First-principles data

Fe8Pt6CoPd in P-1 | PET-OMat-S (machine-learned potential) | cell volume per atom 14 Å³ per atom
SnPtO<sub>4</sub> in C2/m, two-dimensional crystal, 3 monolayers | HSE06+D3 | electron affinity 4.8 eV
NaHCN<sub>2</sub> in Pbcm, neutral missing N atom (v<sub>N</sub>) (3-fold site), 40-atom supercell, referenced to the pure elements | BLYP (remark: doubtful: it includes the strain energy of another functional's geometry) | defect formation enthalpy ΔH<sub>f</sub> 2.6 eV
CaLa2O2, (101) film, about 12 Å thick (on the ordered crystal's own axes), with Nd for the outermost La | DFT (PBEsol) | workfunction 2.3 eV